DFT results

crystal & space group & system & theory & remark & result \\
\hline
Ga$_5$Al$_3$P$_8$ & Pm & Si-for-P substitution ($\mathrm{Si_{P}}$) (site 1 of 8), on 1 of 16 sublattice sites & DFT-PBEsol & doubtful & calculated largest E$_g$ near the Fermi energy 0.939 eV \\
Fe$_3$Si & Fm-3m & Ta-for-Fe substitution ($\mathrm{Ta_{Fe}}$) (next to 4 Fe and 4 Si), on 1 of 24 sublattice sites & DFT-PBEsol & - & energy of substitution 0.94 eV \\
Cu$_7$GaSi$_2$ & I4/mmm & (100) slab, 5.9 Å thick & DFT-HSE06 & doubtful & WF 4.51 eV \\
Cu$_3$NbS$_2$Te$_2$ & Cmm2 & I-for-Te substitution ($\mathrm{I_{Te}}$), on 1 of 8 sublattice sites & r²SCAN+D3(BJ) & - & total spin magnetic moment of the cell 1 Bohr magnetons; maximum atom-resolved spin moment 0.403 Bohr magnetons \\
BaRu$_2$O$_8$ & C2/m & - & DFT (LDA) & - & density of states within about 0.4 eV of the Fermi energy 0.710 states/eV per atom; near-E$_F$ spin polarization 22.86 %; maximum atom-resolved spin moment 0.417 Bohr magnetons \\
BaPt$_3$ & R-3m & (10-10) slab, 3.9 Å thick & DFT-PBEsol & - & density of states within about 0.2 eV of the Fermi energy 0.796 states/eV per atom \\
D024 TiPt$_3$ & - & Au-for-Pt substitution ($\mathrm{Au_{Pt}}$) (site 1 of 2), on 1 of 24 sublattice sites & DFT-HSE06 & - & energy of substitution 1.19 eV \\
Ta$_4$ReWMn$_2$ & Pmm2 & - & DFT-HSE06 & - & enthalpy of formation 0.05 eV atom⁻¹ \\